RuFe2Pd in P4/mmm, -2.4% uniaxial strain along [100] | DFT (PBEsol) (remark: doubtful) | cell length c 5.750 Å | D_calc 10.28 g cm⁻³ | avg. NN distance rNN 2.547 Å | shortest Pd–neighbor distance in the first coordination shell 2.588 Å | maximum first-shell bond length around palladium 3.054 Å | mean strain normal to the load axis 1.063 %
GeC in R-3m, #166, P = 1.5 GPa | PBE+D3(BJ) (remark: doubtful) | cell length c 19.77 Å